Simulation summary

Calculations on Sb₄N₆O (Pnnm, No. 58) with SevenNet-0 (machine-learned potential) yield a bulk modulus of 49 GPa. With PET-OMat-S (machine-learned potential), we obtain for AlHgSbSe (R3m, No. 160) a bulk modulus of 42 GPa. With DFT (PBEsol), we obtain for AlCr₄CuSe₈ (F4̄3m, No. 216) (+2% uniaxial strain along [110], other dimensions held) a mean distance to the nearest neighbour of 2.438 Å, a shortest distance from Al to its first shell of neighbours of 2.426 Å and a longest distance from Al to its first shell of neighbours of 2.438 Å. Calculations on Ni₂Ru₃Mo₅ (Cm, No. 8) (at 10 GPa) with DFT (r2SCAN) yield a volume of 13.5 Å³ per atom. With DFT (r2SCAN), we obtain for Ca₂KCsAs₂ (P4mm, No. 99) an onset of strong absorption (10 per μm) of 2.532 eV, a reflectance at 589 nm of 24.65 %, a refractive index at 589 nm of 2.969, an extinction coefficient at 589 nm of 0.083, a refractive index at 193 nm of 1.008 and an extinction coefficient at 193 nm of 0.985. With MACE-MPA-0 (machine-learned potential), we obtain for Ba2PdF6 (I4/mmm) (remark: doubtful: it relaxed to a cell whose proportions differ from the given one's by over 8%) a shear modulus (Hill average) of 14.32 GPa, a Young's modulus (Hill average) of 39.08 GPa, an elastic constant C11 of 103.3 GPa, an elastic constant C12 of 26.01 GPa, an elastic constant C13 of 37.05 GPa and an elastic constant C33 of 49.07 GPa. Calculations on In₅IrHf (P4/mmm, No. 123) with MS-B86bl yield a volume of 21.7 Å³ per atom. Calculations on AlAu₅Mn (P4/mmm, No. 123) with DFT (r2SCAN) yield a magnetic moment of 0.00 μB per atom.